Compound  Space group  System  Theory  Remark  Result
Hf2W3N5 (hafnium tungsten nitride)  #166  -  optB88-vdW  -  density of states within about 0.2 eV of the Fermi energy 0.493 states/eV per atom
hexagonal La2O3  P-3m1  +0.75% biaxial strain in the (10-10) plane  WC  doubtful  electron effective mass 1.39 m0
Al2PAs  #8  +1.6% isotropic strain within the (001) plane  PBE  -  longest P bond length in the first coordination shell 2.429 Å; out-of-plane strain ε_⊥ for the (001) orientation -0.788 %
K2PtCl6-type Rb2ZrCl6  -  -  BLYP  -  polycrystalline shear modulus in the Voigt-Reuss-Hill approximation 5.29 GPa; Young's modulus (Voigt–Reuss–Hill average) 13.66 GPa; elastic modulus C11 17.08 GPa; elastic modulus C12 7.82 GPa; elastic modulus C44 5.78 GPa